| compound | symmetry | system | theory | remark | result |
|---|---|---|---|---|---|
| bare α-Al2O3(0001) | - | F atom (bonded to C, and to Al of the surface) of intact adsorbed CH3F, coverage 0.73 per nm² | HSE06 ΔSCF on r²SCAN+rVV10 geometries | not checked against measurements; less sure, as electrons probably drifted into a level that the hole pulls down | F 1s XPS chemical shift referenced to the F atom bonded to C in the free CH3F molecule 1.14 eV |
| cubic Y2O3 | Ia-3, no. 206 | Al–F complex (Al_Y–F_O), charge +1, on the Y site with 6 O at 2.25 to 2.33 Å, atom: F with 3 Y at 2.25 to 2.31 Å, 3 O at 2.77 to 2.86 Å and 1 Al at 2.91 Å, part of the defect | r²SCAN ΔSCF | such values missed their lab check, which had only other elements | F 1s BE shift referenced to the fluorine-on-oxygen defect with charge +1 -0.49 eV; initial-state contribution to the F 1s core-level shift relative to substitutional F on the O site in charge state +1 -0.50 eV; final-state relaxation contribution to the F 1s BE shift (reference: F on the O sublattice at charge +1) 0.01 eV |
| Si(100)-(2×1) with two H atoms per dimer, one at each end | - | F atom (bonded to Si of the surface) of reacted hexafluorobutadiene (split into C4F5 (on Si) and F (on Si)), adsorbed at a surface density of 0.85 × 10¹⁴ per cm² | PBEsol ΔSCF on r²SCAN+rVV10 geometries | not checked against measurements; other products may be lower | ΔBE F 1s vs. gaseous C4F6 reference (F bonded to C, r(F–C) 1.35 Å) -3.29 eV |
| fluorinated monoclinic HfO2(001), with 7.6 bridging F per nm² | - | F atom (bonded to Mo; F-Mo 1.83 Å) of intact adsorbed MoF6, coverage 0.95 per nm² | HSE06 ΔSCF on r²SCAN+rVV10 geometries | not checked against measurements; one of several forms of this termination; the surface is metastable, as it has a lower form; partly dissociated, with a bond stretched by over 18%; at best metastable, as a reacted form is lower; less sure, as electrons probably drifted into a level that the hole pulls down | F 1s XPS chemical shift referenced to the F atom bonded to Mo in the free MoF6 molecule -2.04 eV |
| hydroxylated wurtzite ZnO(0001), with 5.6 bridging OH per nm² | - | F atom (bonded to B) of intact adsorbed BF3, coverage 0.92 per nm² | r²SCAN ΔSCF on r²SCAN+rVV10 geometries | not checked against measurements; the slab has an unscreened polarization field; a bond of the surface opens | F 1s XPS chemical shift referenced to the F atom bonded to B in the free BF3 molecule -5.62 eV; initial-state contribution to the fluorine 1s chemical shift from fluorine bonded to boron in BF3 vapour -4.05 eV; final-state relaxation contribution to the F 1s chemical shift from fluorine bonded to boron in the free BF3 molecule -1.57 eV |
| clean rutile TiO2(110) | - | F atom (bonded to 2 Ti of the surface) of reacted MoF6 (split into F4MoO (with O from the slab, on O and Ti) and 2 × F (on Ti)), adsorbed at a surface density of 0.87 × 10¹⁴ per cm² | r²SCAN ΔSCF on r²SCAN+rVV10 geometries | not checked against measurements; other products may be lower | F 1s XPS chemical shift referenced to the F atom bonded to Mo in the free MoF6 molecule -2.63 eV; initial-state contribution to the fluorine 1s chemical shift from fluorine bonded to molybdenum in MoF6 vapour -1.21 eV; final-state relaxation contribution to the F 1s chemical shift from fluorine bonded to molybdenum in the free MoF6 molecule -1.42 eV |
| amorphous Si3N4 with NH2 and NH surface densities of 4.3 and 4.3 nm⁻², respectively | - | F atom (in C5HF6O2, which has no bond to the surface; bonded to C; one of 6 alike) of reacted hexafluoroacetylacetone (enol) (split into C5HF6O2 (with no bond to the surface) and H (on N)), adsorbed at a surface density of 0.86 × 10¹⁴ per cm² | PBEsol ΔSCF on r²SCAN+rVV10 geometries | not checked against measurements; one small patch, and a learned potential made the glass; the surface is metastable, as it has a lower form; other products may be lower | core-level F 1s binding-energy shift relative to F bonded to C in gaseous Hhfac, a mean over 6 such atoms -2.36 eV |
| amorphous Si2N2O terminated with 1.7 NH2, 3.4 OH and 3.4 NH per nm² | - | F atom (bonded to C; one of 6 alike) of intact adsorbed hexafluoroacetylacetone (enol), adsorbed at a surface density of 0.85 × 10¹⁴ per cm² | PBEsol ΔSCF on r²SCAN+rVV10 geometries | not checked against measurements; one small patch, and a learned potential made the glass; the surface is metastable, as it has a lower form; at best metastable, as a reacted form is lower | core-level F 1s binding-energy shift relative to F bonded to C in gaseous Hhfac, a mean over 6 such atoms -1.31 eV |
| (101) face of alpha-cristobalite SiO2 carrying 4.9 hydroxyls per square nanometre as single silanols | - | F atom (in a molecule with no bond to the surface; bonded to C; one of 6 alike) of intact adsorbed hexafluoroacetylacetone (enol), adsorbed at a surface density of 0.61 × 10¹⁴ per cm² | PBEsol ΔSCF on r²SCAN+rVV10 geometries | not checked against measurements | core-level F 1s binding-energy shift relative to F bonded to C in gaseous Hhfac, a mean over 6 such atoms -0.03 eV |
| clean (-111) face of ZrO2 in the monoclinic phase | - | F atom (bonded to C, and to Zr of the surface; F-C 1.44 Å, F-surface Zr 2.56 Å; one of 2 alike) of intact adsorbed hexafluorobutadiene, adsorbed at a surface density of 0.75 × 10¹⁴ per cm² | PBEsol ΔSCF on r²SCAN+rVV10 geometries | not checked against measurements; at best metastable, as a reacted form is lower | F 1s core-level shift vs. the mean of the 2 F atoms bonded to C in gas-phase C4F6 -2.51 eV |
| clean NiAl(110) slab | - | F atom (bonded to Ta, and to Al of the surface; one of 2 alike) of intact adsorbed TaF5, adsorbed at a surface density of 1.08 × 10¹⁴ per cm² | PBEsol ΔSCF on r²SCAN+rVV10 geometries | not checked against measurements | ΔEB(F 1s) + Φ(adsorbate-free surface), relative to the average over 5 F bonded to Ta in gaseous TaF5 -3.19 eV |
| pristine Ru(0001) | - | F atom (bonded to Ti, and to Ru of the surface; F-Ti 1.93 Å, F-surface Ru 2.19 Å; one of 2 alike) of intact adsorbed TiF4, adsorbed at a surface density of 0.99 × 10¹⁴ per cm² | RPBE ΔSCF on r²SCAN+rVV10 geometries | not checked against measurements | F 1s BE shift (after adding the work function of the surface without adsorbates, reference: F attached to Ti in TiF4 vapor) -4.08 eV |